Simulation summary

La2AlNiO6 [P4/mmm], +0.5% biaxial strain in the (001) plane
functional: PBEsol
strain along the (001) plane normal: -0.314 %

chalcopyrite AgGaS2 [I-42d], +3% biaxial strain in the (001) plane
functional: PBE
strain along the (001) plane normal: -4.299 %

LaGdCuO4 [I4mm], -1.5% biaxial strain in the (001) plane
functional: PBE
strain along the (001) plane normal: 0.874 %

BaSrZr2O6 [Pmm2], +1.5% biaxial strain in the (001) plane
functional: r2SCAN
strain along the (001) plane normal: -0.783 %

Sn2GeSi [P-4m2], -1.5% biaxial strain in the (001) plane
functional: PBEsol
strain along the (001) plane normal: 1.352 %

Cu2NF [P-4m2], -0.8% biaxial strain in the (001) plane
functional: PBE
strain along the (001) plane normal: 0.571 %

BaSr2Ti3O9 [P4/mmm], +0.8% biaxial strain in the (001) plane
functional: r2SCAN
strain along the (001) plane normal: -0.501 %

monoclinic GaAlO3, +1.5% biaxial strain in the (001) plane
functional: PBEsol
remark: doubtful
strain along the (001) plane normal: -0.814 %

rutile GeO2 [P42/mnm], -2% biaxial strain in the (001) plane
functional: PBE
strain along the (001) plane normal: 1.325 %

Sr2MgWO6 [I4/m], -1.2% biaxial strain in the (001) plane
functional: PBE
strain along the (001) plane normal: 0.987 %

ZrSi5N8 [I-4], -1.5% biaxial strain in the (001) plane
functional: LDA
strain along the (001) plane normal: 2.252 %

CaCrO4 [I41/amd], +1.5% biaxial strain in the (001) plane
functional: PBE
strain along the (001) plane normal: -0.724 %

AgInCuSn [Pm], +1.2% biaxial strain in the (001) plane
functional: PBEsol
remark: doubtful
strain along the (001) plane normal: -1.767 %

ZnSe [P4/nmm], +3% biaxial strain in the (001) plane
functional: PBE+D3(BJ)
strain along the (001) plane normal: -5.199 %

SrMnCoAs2 [I-4m2], +1.6% biaxial strain in the (001) plane
functional: PBEsol
strain along the (001) plane normal: -4.349 %

SrCaTi2O6 [I-42m], -4.5% biaxial strain in the (001) plane
functional: PBEsol
strain along the (001) plane normal: 3.491 %

CaPd2As2 [I4/mmm], -3% biaxial strain in the (001) plane
functional: r2SCAN
strain along the (001) plane normal: 3.439 %

TaTe4 [P4/mcc], -1.2% biaxial strain in the (001) plane
functional: PBEsol
strain along the (001) plane normal: 0.262 %

Ge2CO2 [I-4m2], -1.6% biaxial strain in the (001) plane
functional: PBE+D3(BJ)
strain along the (001) plane normal: 2.344 %

Hf2ZrTiO8 [P-42m], -1% biaxial strain in the (001) plane
functional: LDA
strain along the (001) plane normal: 0.689 %

Pb4SnSe5 [I4/mmm], +2.4% biaxial strain in the (001) plane
functional: PBEsol
strain along the (001) plane normal: -0.420 %

HfWCoSi2 [I-4m2], +1.5% biaxial strain in the (001) plane
functional: PBEsol
strain along the (001) plane normal: -1.682 %

FePdNiPt [P4/mmm], +2.4% biaxial strain in the (001) plane
functional: PBEsol
strain along the (001) plane normal: -3.141 %

Ti2Ag [I4/mmm], +1% biaxial strain in the (001) plane
functional: PBEsol
strain along the (001) plane normal: -1.504 %